Relaxed structures from a DFT study of one F atom on free-standing graphene with a six-atom hole (one ring)

They can include metastable forms, forms that only their symmetry keeps from distorting, and reference structures, such as a clean host or a free molecule. Many lattices were held, and may come from another functional. Learned potentials proposed many of the starting structures, and made any amorphous part.

A sheet (66 C and 1 F atoms, net moment 1 μB), relaxed in r2SCAN+rVV10:
67
Lattice="14.7365 0 0 -7.3683 12.7622 0 0 0 14" pbc="T T F"
C 3.68 0.706 0.022
C 6.142 0.699 0.02
C 8.59 0.699 0.015
C 11.044 0.707 0.01
F 13.388 0.768 0.002
C 4.916 1.415 0.021
C 7.366 1.407 0.018
C 9.818 1.414 0.014
C 12.219 1.442 0.008
C 2.529 1.456 0.022
C 2.46 2.828 0.022
C 4.913 2.828 0.021
C 7.366 2.83 0.019
C 9.819 2.828 0.016
C 12.268 2.827 0.013
C 0.007 2.926 0.018
C -1.223 3.534 0.017
C 1.227 3.548 0.02
C 3.692 3.54 0.022
C 6.143 3.538 0.021
C 8.589 3.538 0.019
C 11.042 3.536 0.016
C -1.23 4.961 0.019
C 1.226 4.968 0.021
C 3.684 4.959 0.021
C 6.141 4.951 0.021
C 8.591 4.951 0.02
C 11.048 4.956 0.019
C -2.462 5.665 0.02
C -0.004 5.666 0.02
C 2.458 5.669 0.021
C 4.909 5.662 0.021
C 7.366 5.656 0.021
C 9.823 5.662 0.02
C -2.461 7.08 0.021
C -0.005 7.087 0.02
C 2.453 7.081 0.02
C 4.906 7.075 0.019
C 7.365 7.076 0.02
C 9.824 7.076 0.021
C -3.686 7.785 0.021
C -1.23 7.792 0.02
C 1.22 7.792 0.019
C 3.677 7.782 0.018
C 6.138 7.778 0.019
C 8.591 7.781 0.02
C -3.681 9.205 0.021
C -1.228 9.206 0.02
C 1.219 9.206 0.017
C 3.669 9.199 0.015
C 6.139 9.201 0.016
C 8.587 9.205 0.02
C 7.362 9.827 0.017
C -4.913 9.919 0.021
C -2.459 9.916 0.021
C -0.005 9.914 0.018
C 2.449 9.915 0.015
C 4.899 9.908 0.013
C -4.84 11.291 0.021
C -2.454 11.33 0.021
C -0.003 11.336 0.018
C 2.447 11.33 0.013
C 4.828 11.277 0.009
C -3.689 12.04 0.021
C -1.227 12.045 0.019
C 1.221 12.045 0.015
C 3.686 12.037 0.01
